DFT results

1. Si0.5Ge0.5(100)-(2×1), with one H on each dimer atom, then modified (added O: 6.5 per nm²), recoil ejection of O from the surface, kick along the outward normal to the O atom, which has 2 O-Si bonds to the surface and lies 1.21 Å below the highest atom, 1.22 nm² cell at 0 K, one trajectory after a recoil of 12.02 eV: r2SCAN molecular dynamics restoring force on O at 71.88 fs 0.25 eV/Å, restoring force on O at 99.82 fs 0.11 eV/Å
2. O-modified TiN(100) (8.4 O nm⁻² added to the bare surface), recoil ejection of O from the surface, 11.04 eV primary knock-on atom O in the topmost position, 2 O–Ti bonds to the slab, directed along the normal toward vacuum, 0.71 nm² cell, 0 K, one simulation: r2SCAN molecular dynamics restoring force on O at 4.76 fs 4.37 eV/Å, restoring force on O at 10.06 fs 5.46 eV/Å, restoring force on O at 15.3 fs 2.85 eV/Å, restoring force on O at 22.61 fs 2.29 eV/Å, restoring force on O at 31.05 fs 1.60 eV/Å, restoring force on O at 40.64 fs 0.96 eV/Å